Task: estimate the r2SCAN with semicore states result for an O atom (bonded to 3 In at 2.04 to 2.08 Å) in amorphous In-Ga-O with In:Ga = 3:1 (sample 2, generated by quenching, no defect introduced) (remark: such values missed their lab check; a learned potential made the glass).
Answer: C_Q(¹⁷O) 5.00 MHz

Q: What does HSE06 on r2SCAN geometries give for an O atom (bonded to 2 In and 1 Ga; 2.88 Å from the defect) at interstitial H (charge -1; as H on metal; nearest metals Zn at 1.7 Å, In at 1.9 Å, Ga at 2.4 Å, Zn at 3.2 Å and In at 3.3 Å) in a-InGaZnO (In:Ga:Zn = 3:1:2) (remark: such values missed their lab check; a learned potential made the glass; usually not the lowest form at this charge)?
A: The C_Q(¹⁷O) is 4.72 MHz.

Task: estimate the r²SCAN result for an O atom (bonded to 2 In and 1 Ga; 3.03 Å from the defect) at interstitial H (charge +1; as a hydroxyl; nearest metals Zn at 2.3 Å, In at 2.5 Å, In at 2.6 Å, Ga at 2.8 Å and Zn at 3.0 Å) in amorphous InGaZnO4 (a-InGaZnO4) (remark: such values missed their lab check; a learned potential made the glass).
Answer: C_Q(¹⁷O) 4.98 MHz and quadrupolar asymmetry parameter η_Q 0.42

Q: What does LAK on r2SCAN geometries give for an O atom (bonded to 1 In, 1 Ga and 1 Zn; 2.69 Å from the defect) at interstitial H (charge +1; as a hydroxyl; nearest metals Zn at 2.3 Å, Zn at 2.5 Å, Ga at 2.5 Å, In at 2.9 Å and Ga at 3.0 Å) in amorphous In-Ga-Zn oxide (In:Ga:Zn = 1:1:2) (remark: such values missed their lab check; a learned potential made the glass; the sign means little, as η is near 1)?
A: The C_Q(¹⁷O) is -4.05 MHz.

Task: estimate the r²SCAN result for an O atom (bonded to 3 Ga; to 4 Ga without the defect; 3.39 Å from the defect) at interstitial H (charge -1; as H on metal; nearest metals Ga at 1.6 Å, Ga at 2.4 Å, Ga at 2.9 Å, Ga at 3.0 Å and Zn at 3.1 Å) in amorphous Ga-Zn-O with Ga:Zn = 5:1 (remark: such values missed their lab check; a learned potential made the glass; usually not the lowest form at this charge).
Answer: C_Q(¹⁷O) 3.40 MHz and quadrupolar asymmetry parameter η_Q 0.67

Q: What does HSE06 on r2SCAN geometries give for an O atom (bonded to 1 In and 3 Zn; 3.75 Å from the defect) at interstitial H (charge +1; as a hydroxyl; nearest metals Zn at 2.3 Å, In at 2.7 Å, Zn at 2.7 Å, Zn at 2.8 Å and In at 2.8 Å) in amorphous In-Zn-O with In:Zn = 1:3 (remark: such values missed their lab check; a learned potential made the glass)?
A: The C_Q(¹⁷O) is 2.07 MHz.

Q: What does HSE06 on r2SCAN geometries give for an O atom (bonded to 1 In and 2 Ga; 3.23 Å from the defect) at an O vacancy holding two H (charge 0; as two H on metals; the missing O was bonded to 4 In; nearest metals In at 2.1 Å, In at 2.2 Å, In at 2.6 Å, In at 2.6 Å and In at 3.3 Å) in a-InGaZnO (In:Ga:Zn = 4:2:3) (remark: such values missed their lab check; a learned potential made the glass)?
A: The C_Q(¹⁷O) is 4.93 MHz.

Task: estimate the LAK on r2SCAN geometries result for an O atom (neighbours Zn at 2.01 Å (which has 4 O), In at 2.17 Å (5 O), In at 2.19 Å (5 O), In at 2.42 Å (5 O); 2.49 Å from the defect) at an O vacancy holding two H (charge 0; as two H on metals; the missing O was bonded to 2 In and 2 Zn; nearest metals Zn at 2.0 Å, In at 2.1 Å, In at 2.2 Å, Zn at 2.5 Å and Zn at 3.4 Å) in amorphous In-Ga-Zn oxide (In:Ga:Zn = 2:1:1) (remark: such values missed their lab check; a learned potential made the glass).
Answer: C_Q(¹⁷O) 2.36 MHz and quadrupolar asymmetry parameter η_Q 0.86